Simulation summary

scalar-relativistic MP2 run on isolated neutral Y–Nb diatomic system, state: lowest found, energy reference: free atoms (remark: not checked against measurements) finished: interaction energy at a separation of 0.3 Å = 9831.0 eV, interaction energy at a separation of 0.45 Å = 3346.7 eV, interaction energy at a separation of 0.5 Å = 2386.1 eV, interaction energy at a separation of 0.6 Å = 1312.8 eV, interaction energy at a separation of 0.7 Å = 787.9 eV, interaction energy at a separation of 0.8 Å = 492.9 eV
r²SCAN+rVV10 run on a-SiO2 with a surface OH coverage of 4.1 per nm², reaction O-H* + Hf(OtBu)4 → O-Hf(OtBu)3* + tBuOH (Hf(OtBu)4 = tetrakis(tert-butoxo)hafnium) at a full inhibitor layer of acetic acid (bound by AcOH + OH* → C2H3O2* + H2O; 3.4 per nm²), 1.45 nm² periodic slab model (remark: an unconfirmed saddle; one patch of a glass that a learned potential made; the slab has a lower form) finished: Bader charge of the reacting H atom at the transition state = 0.63 e, Bader charge of the reacting Hf atom at the transition state = 2.69 e